Calculated properties

| Compound | Space group | System | Theory | Remark | Theoretical band gap [eV] | expt. |
|---|---|---|---|---|---|---|
| In3S4 | Fd-3m | uniaxial strain ∥ [001]: -0.5% | DFT-PBEsol | - | 0.00 | - |
| Ga8RuU2 | P4/mmm | uniaxial strain ∥ [001]: +2.4% | DFT-HSE06 | not the ground state | 0.00 | - |
| Cr2O5Sr2 | Pmmm | alternating spin-up and spin-down (001) planes | PBEsol+U+SOC | - | 0.00 | - |
| CGeSn6 | Cmm2 | - | DFT-HSE06 | - | 0.00 | - |
| Co2Mo3Ru10Ta | I4/mmm | - | DFT-PBEsol | - | 0.00 | - |
| C5H5ClIN | P2_1/m | -2.25% [001] uniaxial strain, lateral dimensions fixed | HSE06+D3 | - | 3.10 | - |
| CsSr2BiO5 | Immm | - | evGW0@r2SCAN | - | 3.42 | - |
| rhombohedral graphite (C) | - | P = 2 GPa | GFN1-xTB (tight binding) | - | 0.00 | C (diamond, Fd-3m): band gap = 5.47 eV (undoped) |
| Au6InSn2 | C2/m | - | rMS-RPBEl | - | 0.00 | - |
| InO4ScZn | R3m | - | B3LYP | - | 3.80 | - |
| Cd4Hg2S3Se3 | P3m1 | biaxially strained by +1.6% in the (0001) plane, cell otherwise fixed | B3LYP | - | 1.18 | - |
| HfSi3C4 | Amm2 | Pm order | M06-HF | - | 6.70 | - |
| CsCuSe2Zn | Cmme | - | evGW0@r2SCAN | - | 3.13 | - |
| Ga2SSeTe | Cc | shear strain of +4.5% between the [010] and [001] directions | DFT-HSE06 | - | 2.69 | - |
| Br4CsF2TlV | I-4m2 | - | DFT-PBEsol | - | 0.52 | - |
| CoGeLa | P4/nmm | - | PBEsol+DMFT | - | 0.00 | - |